First-principles data

At the r2SCAN ΔSCF on r2SCAN+rVV10 geometries level, an F atom (bonded to Si; 1.6 Å above the adsorbate-free surface's top heavy atom) of intact adsorbed SiF4 on Si(100)-(2×1), with one NH2 and one H on each dimer, and every NH2 on the same side of the row (coverage 0.85 per nm²) (remark: its lab check passed, but had no case like this) shows a F 1s core ionization energy (relative to the vacuum level of the surface with no adsorbate, calibrated using one experimental peak) of 690.12 eV.

At the r2SCAN ΔSCF on r2SCAN+rVV10 geometries level, an F atom (bonded to B; one of 2 alike) of intact adsorbed BF3 on surface-fluorinated (-111)-oriented monoclinic HfO2 (fluorine areal density 18.3 nm⁻²) (coverage 0.76 per nm²) (remark: its lab check passed, but had no case like this; the surface is metastable, as it has a lower form; a bond of the surface opens) shows a F 1s core ionization energy (relative to the vacuum level of the surface with no adsorbate, calibrated using one experimental peak) of 692.76 eV.

According to PBEsol ΔSCF on r2SCAN+rVV10 geometries, an F atom (bonded to C; F-C 1.40 Å; one of 2 alike) of intact adsorbed hexafluorobutadiene on GaAs(110) (clean surface) (coverage 0.74 per nm²) (remark: its lab check passed, but had no case like this) has a F 1s core ionization energy (relative to the vacuum level of the surface with no adsorbate, calibrated using one experimental peak) of 690.85 eV.

According to RPBE ΔSCF on r2SCAN+rVV10 geometries, an F atom (bonded to 2 Al of the surface; one of 2 alike) of reacted ClF3 (split into Cl (on Al) and 3 × F (on Al)) on bare Al(111) (coverage 0.91 per nm²) (remark: its lab check passed, but had no case like this; other products may be lower) has a F 1s core-level binding energy (CLBE, Fermi-level reference, aligned to one measured peak) of 685.47 eV.

At the HSE06 ΔSCF on r2SCAN+rVV10 geometries level, an F atom (in F6W; bonded to W, and to Al of the surface; one of 2 alike) of reacted WF6 (turned into F6OW (with O from the slab, on Al)) on AlN(10-10) fully covered with Al-OH and N-H groups (one OH per top Al, one H per top N) (coverage 1.08 per nm²) (remark: its lab check passed, but had no case like this; the surface is metastable, as it has a lower form; other products may be lower) shows a F 1s core ionization energy (relative to the vacuum level of the surface with no adsorbate, calibrated using one experimental peak) of 690.47 eV.

According to HSE06 ΔSCF on r2SCAN+rVV10 geometries, an F atom (bonded to Si of the surface) of adsorbed atomic F on SiO2(101) (α-cristobalite, single SiOH: 4.9 nm⁻²) (coverage 0.61 per nm²) (remark: its lab check passed, but had no case like this; at best metastable, as a reacted form is lower; a bond of the surface opens) has a F 1s core ionization energy (relative to the vacuum level of the surface with no adsorbate, calibrated using one experimental peak) of 692.26 eV.

At the HSE06 ΔSCF level, an added F atom (bonded to 2 Ga at 1.94 to 2.04 Å with an angle of 123°; 1.8 Å into the GaN from the interface at the Ga face (0001) of GaN) at an N vacancy with added 2 F (charge +1; 1.1 Å into the GaN from the interface at the Ga face (0001) of GaN) in a stack of Al2O3/GaN(0001) interface (remark: atoms' shifts narrowly missed their lab check; one small model of the interface; the glass has partly ordered; includes a wider rearrangement of the stack) shows a F 1s BE referenced to the GaN VBM (calibrated to a single experimental peak) of 684.05 eV.

According to r2SCAN ΔSCF on r2SCAN+rVV10 geometries, an F atom (in C5HF6O2; bonded to C; one of 6 alike) of reacted hexafluoroacetylacetone (enol) (split into C5HF6O2 (on Zn) and H (on O)) on adsorbate-free wurtzite-type ZnO(10-10) (coverage 0.75 per nm²) (remark: its lab check passed, but had no case like this; other products may be lower) has a F 1s core ionization energy (relative to the vacuum level of the surface with no adsorbate, calibrated using one experimental peak) of 693.03 eV.